## PCl5 (Cmm2)
r²SCAN+D4 results
ΔEf: -0.78 eV per atom
measured: PCl5 (P4/n): formation enthalpy = -106 kcal/mol (relative to white phosphorus)

## Mo3SbS3 (R-3)
r²SCAN+rVV10 results
ΔEf: -0.50 eV per atom

## CoCuCsS2 (I-4m2)
r²SCAN+rVV10 results
ΔEf: -0.78 eV per atom

## VZn3 (Pm-3m), (110) surface
DFT-r2SCAN results
surface energy σ: 2.04 J/m2

## TlThF5 (Amm2)
DFT-HSE06 results
ΔEf: -3.50 eV per atom

## WSCl (F-43m)
rev-vdW-DF2 results
ρ: 7.31 g/cc
formation energy with respect to competing phases: 42 meV atom⁻¹

## rocksalt CeN
DFT-r2SCAN results
ρ: 7.81 g/cc
formation energy with respect to competing phases: -167 meV atom⁻¹
E_coh per atom: 6.08 eV per atom
total DOS at the Fermi energy: 0.88 per eV per atom
measured: density = 7.89 g/cm³, cohesive energy = 293 kcal/mol (six-coordinate structure)

## Al3Mn2Sc (Pmmm)
DFT-r2SCAN results
ΔEf: -0.34 eV per atom